When the (001) face of Au$_{4}$Cu$_{4}$Ge (I4/mmm) (t$_{film}$ = 7.5 Å) is calculated with HSE, the computed band gap is 0.00 eV.

We ran HISS on HgZn$_{4}$SeTe$_{4}$ (Cm) and found that its computed band gap is 1.66 eV.

We ran r²SCAN on the (010) face of Hf$_{3}$ZrC$_{2}$N$_{2}$ (C2/m) (t$_{film}$ = 4.9 Å) and found that its computed band gap is 0.00 eV.

When Pd$_{4}$TeSe$_{3}$I$_{8}$ (Cm) is calculated with rev-vdW-DF2, the computed band gap is 0.00 eV.

When PtCu (Pm$\bar{3}$m) is calculated with r²SCAN, the computed band gap is 0.00 eV.

When the (100) face of CaLa$_{2}$Ru (C2/m) (t$_{film}$ = 6.3 Å) is calculated with HSE12 (remark: doubtful), the computed band gap is 0.21 eV.

We ran r²SCAN on the (110) face of Cd$_{3}$HgSe$_{4}$ (Pmn2$_{1}$) (t$_{film}$ = 11.3 Å) and found that its computed band gap is 1.44 eV.

When TiNbNi$_{2}$Si$_{4}$ (P4mm) is calculated with GGA-PBEsol, the computed band gap is 0.00 eV.

We ran LDA on Hg3S2Se (Cmc21) and found that its computed band gap is 0.00 eV.

When the (11$\bar{2}$0) face of B$_{4}$PAs$_{2}$Sb (R3m) (t$_{film}$ = 6.8 Å) is calculated with LDA, the computed band gap is 0.40 eV.

We ran r²SCAN on the (010) surface of Ni5Si2 (Cccm) (11.0 Å film) and found that its computed band gap is 0.00 eV.

When Ta$_{2}$V$_{4}$FeIr (Pm) is calculated with HSE, the computed band gap is 0.00 eV.

We ran GAM on the (100) face of Ni$_{2}$AuZn (Pmmn) (t$_{film}$ = 8.5 Å) and found that its computed band gap is 0.00 eV.

We ran vdW-DF3-opt2 on NaCl-type ruthenium monohydride and found that its computed band gap is 0.00 eV.

When the (001) face of Ag$_{4}$Zn (C2/m) (t$_{film}$ = 9.0 Å) is calculated with r²SCAN+SOC, the computed band gap is 0.00 eV.

When the (100) face of Ta$_{8}$Mo (I4/mmm) (t$_{film}$ = 14.7 Å) is calculated with r²SCAN+rVV10+SOC, the computed band gap is 0.00 eV.

When the (110) surface of MnP-type ZrTe (Pnma) (10.0 Å film) is calculated with HSE, the computed band gap is 0.00 eV.

We ran LDA on a (110) film of ScNi (about 9 Å thick, with Pd for the outermost Ni) and found that its computed band gap is 0.00 eV.

When the (110) surface of Sc4Ni5Zn (P4/mmm) (6.6 Å film) is calculated with HSEsol, the computed band gap is 0.00 eV.

When the (001) face of AuAg (Pmma) (t$_{film}$ = 20.0 Å) is calculated with LDA, the computed band gap is 0.00 eV.

When MnCoNi$_{2}$Al$_{4}$ (P4/mmm) is calculated with rVV10, the computed band gap is 0.00 eV.

We ran r²SCAN on the (110) surface of GaAlBi2 (I-42d) (6.7 Å film) (remark: doubtful: the gap is so narrow that the bands may be crossed or inverted) and found that its computed band gap is 0.07 eV.

When Sr$_{2}$BiSbO$_{4}$BrCl (Pm) is calculated with HSE03, the computed band gap is 4.29 eV.

We ran HSE on AlInGa2O6 (P31) and found that its computed band gap is 4.08 eV.

When the (110) face of Sc$_{2}$NiAg (P4/mmm) (t$_{film}$ = 6.7 Å) is calculated with LDA, the computed band gap is 0.00 eV.

When the (11$\bar{2}$0) face of Cu$_{2}$FeAlO$_{4}$ (P$\bar{3}$m1) (t$_{film}$ = 7.0 Å) is calculated with GGA-PBEsol, the computed band gap is 0.00 eV.

We ran GGA-PBEsol on the (110) face of RuNiCuAl$_{2}$ (I4mm) (t$_{film}$ = 6.3 Å) and found that its computed band gap is 0.00 eV.

We ran HSE on a (100) slab of MgScHf (≈8 Å thick, Mg → Zn substitution at the outermost Mg sites) and found that its computed band gap is 0.00 eV.

We ran LAK on Ta2V4RhNi (Pm) and found that its computed band gap is 0.00 eV.

When the (100) face of SrRuSn$_{3}$ (I4mm) (t$_{film}$ = 9.6 Å) is calculated with HSE, the computed band gap is 0.00 eV.

We ran r²SCAN+D3(BJ)-ATM on the BaRuV2O8 (10-10) surface (No. 164) (t_film = 14.3 Å) and found that its computed band gap is 0.00 eV.

We ran evGW0@r²SCAN on Cs$_{4}$AsP$_{5}$ (Cm) and found that its computed band gap is 2.07 eV.